First-principles data

With rigid-ion Morse (force field), we obtain for Ba1 O6 Sr1 Ti2 (P4mm) (-0.8% strain applied along the [110] axis) (remark: doubtful) an energy relative to the unstrained cell of 0.619 meV/atom and a uniaxial stress, positive in tension of -1.998 GPa.
Calculations on As1 In2 P1 (R3m) (under biaxial strain of -2.4% in the (0001) plane) with PBE yield an energy relative to the unstrained cell of 12.20 meV/atom and a mean in-plane stress, positive in tension of -3.003 GPa.
With PBE+D3(BJ), we obtain for Bi1 Te1 (P-3m1) (under biaxial strain of +1.6% in the (0001) plane) an energy relative to the unstrained cell of 3.298 meV/atom and a mean in-plane stress, positive in tension of 0.972 GPa.
Calculations on Ge3 Si4 Sn1 (Cm) (+0.8% strain applied along the [010] axis) with PBE yield an energy relative to the unstrained cell of 0.571 meV/atom and a uniaxial stress, positive in tension of 0.998 GPa.
Calculations on FeNiB2 (Pmc21) (+2.25% shear strain between [001] and [010]) with PBEsol yield an energy relative to the unstrained cell of 1.895 meV/atom and a shear stress of 3.518 GPa.
With r2SCAN, we obtain for Sn3Ge3N8 (C2) (+1% uniaxial strain along [100]) an energy relative to the unstrained cell of 0.635 meV/atom and a uniaxial stress, positive in tension of 1.836 GPa.
With PET-OMat-S (machine-learned potential), we obtain for PtCoO2 (R-3m) (+2% uniaxial strain along [0001]) an energy relative to the unstrained cell of 6.554 meV/atom and a uniaxial stress, positive in tension of 9.866 GPa.
Calculations on Ba1 Ca1 O6 Ti2 (P4/mmm) ((110)-plane biaxial strain: -2.4%, cell clamped out of plane) with PBE yield an energy relative to the unstrained cell of 19.88 meV/atom and a mean in-plane stress, positive in tension of -11.12 GPa.
Calculations on Cd1 Sn1 Te4 Tl2 (I-42m) (ε = +1.5% along [110], all other strain components zero) with MACE-MPA-0 (machine-learned potential) yield an energy relative to the unstrained cell of 0.654 meV/atom and a uniaxial stress, positive in tension of 0.395 GPa.
With CHGNet 0.3.0+D3(BJ) (machine-learned potential), we obtain for PbFCl-type LaOCl (under biaxial strain of -3% in the (001) plane) an energy relative to the unstrained cell of 10.15 meV/atom and a mean in-plane stress, positive in tension of -2.915 GPa.
With PBEsol, we obtain for Mn4HgPb (P-6m2) (+2.4% biaxial strain in the (10-10) plane) (remark: doubtful) an energy relative to the unstrained cell of 8.131 meV/atom.
With rigid-ion Morse (force field), we obtain for Ge3 O8 Sn1 (Pmmm) (under biaxial strain of +3% in the (001) plane) an energy relative to the unstrained cell of 33.51 meV/atom and a mean in-plane stress, positive in tension of 16.80 GPa.
Calculations on wurtzite AlN (P63mc) (+3.6% shear strain between [0001] and [1-100]) with PBE yield an energy relative to the unstrained cell of 4.819 meV/atom and a shear stress of 4.030 GPa.
With PBE, we obtain for a two-dimensional crystal of Bi1 S3 Sb1 (uniaxial strain of +1.5% in the sheet plane, transverse to the shortest primitive vector, no Poisson relaxation) an energy relative to the unstrained cell of 1.411 meV/atom and a uniaxial stress, positive in tension of 1.100 N/m.
With PBE, we obtain for Cd5 Hg1 S3 Te3 (P3m1) ((11-20)-plane biaxial strain: +2%, cell clamped out of plane) an energy relative to the unstrained cell of 6.104 meV/atom and a mean in-plane stress, positive in tension of 1.714 GPa.
With Stillinger-Weber (force field), we obtain for Hg3Zn5S8 (Pm) (+3% uniaxial strain along [010], other dimensions held) an energy relative to the unstrained cell of 8.037 meV/atom and a uniaxial stress, positive in tension of 3.909 GPa.